Computed values

At the PBE level, AlGa2N3 (P-3m1) shows a lattice parameter a of 2.974 Å, a c-axis lattice parameter of 7.292 Å, a volumetric mass density of 6.197 g cm⁻³, an average nearest-neighbor distance of 2.091 Å and a minimum atomic pair distance r_min of 2.064 Å.
At the PBEsol level, SnGe3Se2Te2 (No. 8) shows a lattice parameter a of 13.58 Å, a lattice parameter b of 4.123 Å, a c-axis lattice parameter of 7.309 Å, a volumetric mass density of 6.187 g cm⁻³, an average nearest-neighbor distance of 2.735 Å and an angle between the a and c axes of the conventional cell of 100.5 °.
At the PBEsol level, a chlorine substitutional on oxygen (next to 1 Ti) in tetragonal perovskite lead(II) titanate (5.56% Cl) shows a lattice parameter a of 3.872 Å, a c-axis lattice parameter of 4.482 Å, a mean shortest interatomic distance from the doping site of 2.399 Å and a ΔV/V (per-atom volumes) of 6.763 %.
According to PBEsol, Al substituting for Zn (site 1 of 2) in MgZn4O5 (C2/m) (1 in 12) has a lattice parameter a of 9.970 Å, a lattice parameter b of 3.006 Å, a c-axis lattice parameter of 7.398 Å, an average distance from the impurity site to the 6 nearest atoms of 1.971 Å and a ΔV/V (per-atom volumes) of 0.865 %.
According to PBE, orthorhombic lanthanum lutetium oxide has a lattice parameter a of 6.008 Å, a lattice parameter b of 8.399 Å, a c-axis lattice parameter of 5.824 Å, a volumetric mass density of 8.179 g cm⁻³, an average nearest-neighbor distance of 2.240 Å and a minimum atomic pair distance r_min of 2.198 Å.
At the PBE level, an arsenic substitutional on germanium (site 6 of 7) in Ge7Si5 (No. 156) (14.3% As) shows a lattice parameter a of 4.011 Å, a c-axis lattice parameter of 19.47 Å, an average distance from the impurity site to the 4 nearest atoms of 2.469 Å and a ΔV/V (per-atom volumes) of 1.073 %.
At the PBEsol level, GeSi2O6 (No. 5) shows a lattice parameter a of 8.661 Å, a lattice parameter b of 4.924 Å, a c-axis lattice parameter of 5.506 Å, a volumetric mass density of 3.180 g cm⁻³, an average nearest-neighbor distance of 1.638 Å and a mean nearest-neighbour (NN) distance of germanium for a coordination number of 4 of 1.743 Å.
According to rev-vdW-DF2, GeBi2Te4 (No. 160) has a lattice parameter a of 4.354 Å, a c-axis lattice parameter of 41.67 Å, a volumetric mass density of 7.290 g cm⁻³, an average nearest-neighbor distance of 3.041 Å and a mean interlayer distance of 13.89 Å. Measurements on GeBi2Te4 (trigonal, R-3m) find a density of 7.512 g/cm³ (X-ray density).
At the PBE level, Si substituting for Al (site 2 of 4) in GaAl2N3 (Cm) (1 in 8) shows a lattice parameter a of 16.43 Å, a lattice parameter b of 3.157 Å, a c-axis lattice parameter of 5.127 Å, an average distance from the impurity site to the 4 nearest atoms of 1.798 Å and a ΔV/V (per-atom volumes) of 0.668 %.
At the PBE level, Cd substituting for In in InGaY2N4 (P-42m) (1 in 4) shows a lattice parameter a of 5.127 Å, a c-axis lattice parameter of 4.887 Å, an average distance from the impurity site to the 4 nearest atoms of 2.330 Å and a ΔV/V (per-atom volumes) of 0.119 %.
According to r2SCAN, a nitrogen substitutional on oxygen (site 1 of 2) in Y4AsO4Cl (No. 10) (12.5% N) has a lattice parameter a of 6.678 Å, a lattice parameter b of 3.744 Å, a c-axis lattice parameter of 6.966 Å, an average distance from the impurity site to the 4 nearest atoms of 2.242 Å and a ΔV/V (per-atom volumes) of 1.199 %.
According to PBEsol, an antimony substitutional on phosphorus in wurtzite aluminum monophosphide (1 in 18) has a lattice parameter a of 3.889 Å, a c-axis lattice parameter of 6.378 Å, an average distance from the impurity site to the 4 nearest atoms of 2.584 Å and a ΔV/V (per-atom volumes) of 2.010 %.